GaIr2Ti (P4/mmm)
functional: PET-OMat-S (machine-learned potential)
min. optical phonon freq. at Γ (imag. as negative): 56.18 cm-1

TaTlBa2O6 (Fm-3m), -1.6% strain applied along the [001] axis
functional: HSE06
min. optical phonon freq. at Γ (imag. as negative): -97.49 cm-1

AlGa2ScN4 (P-42m)
functional: PET-OMat-S (machine-learned potential)
min. optical phonon freq. at Γ (imag. as negative): 180.1 cm-1

Cr3Si-type trimolybdenum silicide
functional: HISS
min. optical phonon freq. at Γ (imag. as negative): 157.3 cm-1

ZnCdMg2O4 (P-4m2)
functional: PET-OMat-S+D3(BJ) (machine-learned potential)
min. optical phonon freq. at Γ (imag. as negative): 75.60 cm-1
average lattice thermal conductivity at room temperature: 20.60 W m⁻¹ K⁻¹
κL (⊥ c, 300 K): 25.81 W m⁻¹ K⁻¹
c-axis lattice thermal conductivity at room temperature: 10.18 W m⁻¹ K⁻¹
average κL at room temperature (isotopically pure): 21.97 W m⁻¹ K⁻¹

iron tetranitride (P-1), -3% equibiaxial strain in (001)
functional: r2SCAN
min. optical phonon freq. at Γ (imag. as negative): 335.2 cm-1

Ba2AgAuSb2 (Pc), +1% uniaxial strain along [100], other dimensions held
functional: r2SCAN
min. optical phonon freq. at Γ (imag. as negative): 42.05 cm-1

BiInO4 (P2/c), -1.5% equibiaxial strain in (001)
functional: PBEsol
min. optical phonon freq. at Γ (imag. as negative): 98.50 cm-1

Al2ScCNO (R-3m), -3% strain applied along the [11-20] axis
functional: r2SCAN
min. optical phonon freq. at Γ (imag. as negative): 112.9 cm-1

Hg3MgSe4 (I-42m)
functional: PET-MAD-S 1.6+D3(BJ) (machine-learned potential)
min. optical phonon freq. at Γ (imag. as negative): 18.44 cm-1

Sn2HfS6 (P-3m1)
functional: rVV10
min. optical phonon freq. at Γ (imag. as negative): 20.60 cm-1

RhNiY (P-6m2)
functional: r2SCAN
min. optical phonon freq. at Γ (imag. as negative): 124.3 cm-1

TiNb5In2 (I4/mmm)
functional: HSE06
min. optical phonon freq. at Γ (imag. as negative): 70.07 cm-1

ZnTe (P6422), +2.25% uniaxial strain along [0001]
functional: PBEsol
min. optical phonon freq. at Γ (imag. as negative): 43.10 cm-1

Au2AgCu (Cmmm)
functional: PBEsol
min. optical phonon freq. at Γ (imag. as negative): 38.67 cm-1
electron-phonon coupling parameter: 0.180
electron MFP at room temperature: 31.92 nm

AlGa2N2P (Imm2)
functional: PET-MAD-S 1.6 (machine-learned potential)
min. optical phonon freq. at Γ (imag. as negative): 162.6 cm-1